According to r2SCAN+rVV10, monoclinic Cu$_{2}$Ta$_{2}$Se$_{5}$ (copper tantalum selenide) (P2, No. 3) has a ΔH$_{f}$ of -0.68 eV/atom.

According to r2SCAN meta-GGA, YHf3N3 (I4132) has a ΔH$_{f}$ of -1.62 eV/atom.

According to r2SCAN meta-GGA, orthorhombic Li$_{3}$O (lithium oxide) (Pmmn, No. 59) (treated as non-magnetic) has a ΔH$_{f}$ of -1.47 eV/atom.

At the r2SCAN+rVV10 level, orthorhombic BiMnRhSe$_{4}$ (bismuth manganese rhodium selenide) (Imma, No. 74) shows a ΔH$_{f}$ of -0.47 eV/atom.

According to r2SCAN+U, tetragonal Mg$_{3}$V$_{5}$O$_{8}$ (magnesium vanadium oxide) (P4$_{2}$/mmc, No. 131) has a ΔH$_{f}$ of -2.46 eV/atom.

At the r2SCAN+U level, rhombohedral FeRhO$_{3}$ (iron rhodium oxide) (R3c, No. 161) shows a ΔH$_{f}$ of -1.34 eV/atom.

According to r2SCAN meta-GGA, orthorhombic Sr$_{3}$Al$_{5}$P (strontium aluminum phosphide) (Cmcm, No. 63) has a ΔH$_{f}$ of -0.47 eV/atom.

According to r2SCAN meta-GGA, monoclinic In$_{2}$B$_{3}$ (indium boride) (P2$_{1}$/c, No. 14) has a ΔH$_{f}$ of 0.06 eV/atom.

According to r2SCAN meta-GGA, rhombohedral YIn$_{3}$N$_{4}$ (yttrium indium nitride) (R-3m, No. 166) has a ΔH$_{f}$ of -0.33 eV/atom.

At the r2SCAN+rVV10 level, triclinic WP$_{2}$Se$_{7}$ (P-1, No. 2) shows a ΔH$_{f}$ of -0.18 eV/atom.

At the r2SCAN+rVV10 level, rock salt YP (Fm-3m, No. 225) shows a ΔH$_{f}$ of -1.89 eV/atom. In experiments on it, the formation enthalpy is -73.7 kcal/mol (NaCl type).

At the r2SCAN+rVV10 level, monoclinic SrGa$_{2}$BiAs (strontium gallium bismuth arsenide) (P2$_{1}$/m, No. 11) shows a ΔH$_{f}$ of -0.58 eV/atom.

At the r2SCAN+U+rVV10 level, simple hexagonal Sn (treated as non-magnetic) shows a ΔH$_{f}$ of 0.08 eV/atom. Experimentally, Sn (grey, Fd-3m) has a formation enthalpy of -2.1 kJ/mol (298 K).

At the r2SCAN+rVV10 level, orthorhombic ScSbN (Pmma, No. 51) shows a ΔH$_{f}$ of -1.46 eV/atom.

At the r2SCAN meta-GGA level, trigonal VCrAl intermetallic (P-3m1, No. 164) shows a ΔH$_{f}$ of -0.20 eV/atom.

At the r2SCAN meta-GGA level, hexagonal ScZn$_{2}$Ge$_{2}$ (scandium zinc germanide) (P6$_{3}$/mmc, No. 194) (treated as non-magnetic) shows a ΔH$_{f}$ of -0.28 eV/atom.

At the r2SCAN+rVV10 level, monoclinic AgInO$_{5}$As (P2$_{1}$/m, No. 11) shows a ΔH$_{f}$ of -1.23 eV/atom.

According to r2SCAN+rVV10, orthorhombic MnRu$_{2}$Se$_{5}$ (manganese ruthenium selenide) (Pca2$_{1}$, No. 29) has a ΔH$_{f}$ of -0.59 eV/atom.

At the r2SCAN+U level, orthorhombic SrCuMn$_{2}$O$_{5}$ (strontium copper manganese oxide) (Pbcn, No. 60) shows a ΔH$_{f}$ of -2.03 eV/atom.

At the r2SCAN+rVV10 level, tetragonal FeScSe$_{3}$ (iron scandium selenide) (I4$_{1}$/amd, No. 141) shows a ΔH$_{f}$ of -1.10 eV/atom.

At the r2SCAN+rVV10 level, triclinic WSe$_{5}$ (tungsten selenide) (P-1, No. 2) shows a ΔH$_{f}$ of -0.28 eV/atom.

At the r2SCAN meta-GGA level, monoclinic AuGaZrO$_{4}$ (gold gallium zirconium oxide) (C2/m, No. 12) shows a ΔH$_{f}$ of -2.30 eV/atom.

According to r2SCAN meta-GGA, monoclinic AgAlF$_{5}$ (silver aluminum fluoride) (C2/c, No. 15) has a ΔH$_{f}$ of -2.75 eV/atom.

According to r2SCAN meta-GGA, YRuSn2 (Cmcm) (no spin) has a ΔH$_{f}$ of -0.56 eV/atom.

At the r2SCAN+U+rVV10 level, tetragonal Mn$_{2}$Sr$_{4}$NCl$_{9}$ (I-42m, No. 121) shows a ΔH$_{f}$ of -2.31 eV/atom.

According to r2SCAN meta-GGA, tetragonal Mn$_{2}$Rh$_{2}$Al intermetallic (I4/mmm, No. 139) has a ΔH$_{f}$ of -0.69 eV/atom.

According to r2SCAN meta-GGA, tetragonal Zr$_{6}$AlGe (zirconium aluminum germanide) (P4/mbm, No. 127) has a ΔH$_{f}$ of -0.36 eV/atom.

At the r2SCAN+U level, monoclinic ZnMn$_{2}$(PO$_{4}$)$_{2}$·H$_{2}$O (P2$_{1}$/c, No. 14) shows a ΔH$_{f}$ of -2.14 eV/atom.

According to r2SCAN+U, cubic LaMn$_{3}$V$_{4}$O$_{12}$ (lanthanum manganese vanadium oxide) (Im-3, No. 204) has a ΔH$_{f}$ of -2.57 eV/atom.

At the r2SCAN+rVV10 level, monoclinic Ge$_{2}$Se$_{5}$ (C2/c, No. 15) shows a ΔH$_{f}$ of -0.21 eV/atom.

According to r2SCAN+U, CoMn2O5 (Pm) has a ΔH$_{f}$ of -1.73 eV/atom.

At the r2SCAN meta-GGA level, Ti4O3N2 (Pmmm) shows a ΔH$_{f}$ of -2.62 eV/atom.